Simulation summary

InCu3Ni2Sn2 (C2/m) by AM05 (remark: doubtful: the cells may differ in a second way, such as a distortion that only some of them made, so their differences needn't come from the stated change) => electronic DOS in a window of about ±0.4 eV centered on the Fermi energy 0.344 states/eV per atom
TiRhCu4 (#216), neutral vacant rhodium site, supercell of 24 atoms by LDA => electronic DOS in a window of about ±0.4 eV centered on the Fermi energy 0.618 states/eV per atom